Computed values

Within r²SCAN, the (001) surface of YPt4Ge [Pmma] (20.5 Å film) is found to have a mean distance to the nearest neighbour of 2.595 Å, a distance between the film's outermost nuclei of 18.59 Å and a shortest distance between two atoms of 2.440 Å.